DFT results

Within DFT-PBE, ZrTiN2 (10-10) [R-3m, no. 166] (d_slab = 4.5 Å) (remark: doubtful: it includes the strain energy of another functional's geometry) is found to have a surface formation energy of 2.8 J m⁻².
Within DFT-r2SCAN, ScZnAlO4 (11-20) [R3m, no. 160] (d_slab = 6.4 Å) (remark: doubtful: it includes the strain energy of another functional's geometry) is found to have a surface formation energy of 1.3 J m⁻².
The (010) surface of CdHg2Te3 [Imm2] (20.7 Å film) was studied in SevenNet-0 (machine-learned potential), where its surface formation energy equals 0.1 J m⁻².
TiNbN2 (001) [I41/amd, no. 141] (d_slab = 8.6 Å) was studied in DFT-r2SCAN, where its surface formation energy equals 1.4 J m⁻².
The (110) surface of NbWC2 [P4/mmm] (8.8 Å film) was studied in DFT-PBEsol, where its surface formation energy equals 1.5 J m⁻².
CoFe (100) [Cmmm, no. 65] (d_slab = 6.9 Å) was studied in MEAM (force field), where its surface formation energy equals 2.5 J m⁻².
Within MACE-MPA-0 (machine-learned potential), the (100) surface of HfTi2 [C2/m] (21.2 Å film) is found to have a surface formation energy of 2.0 J m⁻².
Within PET-MAD-S 1.6 (machine-learned potential), ZnGa2S4 (101) [I-42m, no. 121] (d_slab = 9.3 Å) is found to have a surface formation energy of 0.6 J m⁻².
Zn4S3Se (010) [Cm, no. 8] (d_slab = 5.9 Å) was studied in DFT-PBE, where its surface formation energy equals 0.4 J m⁻².
Within PET-OMAD-S (machine-learned potential), BaPtSi3 (100) [I4mm, no. 107] (d_slab = 6.6 Å) is found to have a surface formation energy of 0.9 J m⁻².
LiBSe2 (11-20) [P3m1, no. 156] (d_slab = 5.3 Å) was studied in DFT-PBE (remark: doubtful: it includes the strain energy of another functional's geometry), where its surface formation energy equals -0.2 J m⁻².
Within DFT-r2SCAN, TaNbAsP (010) [Imm2, no. 44] (d_slab = 3.4 Å) (remark: doubtful: it includes the strain energy of another functional's geometry) is found to have a surface formation energy of 1.9 J m⁻².
Bi2Sb2Se3Te3 (010) [Cm, no. 8] (d_slab = 8.4 Å) was studied in PBE+D3 (remark: doubtful: it includes the strain energy of another functional's geometry), where its surface formation energy equals 0.4 J m⁻².
Within DFT-PBE, B3 ZnO (110) (d_slab = 6.5 Å) is found to have a surface formation energy of 0.9 J m⁻².
Within DFT-PBEsol, Sn3Te2 (010) [P21/m, no. 11] (d_slab = 8.1 Å) (remark: doubtful: it includes the strain energy of another functional's geometry) is found to have a surface formation energy of 0.3 J m⁻².
MoO2 (001) [Fd-3m, no. 227] (d_slab = 8.1 Å) was studied in SevenNet-l3i5 (machine-learned potential), where its surface formation energy equals 0.8 J m⁻².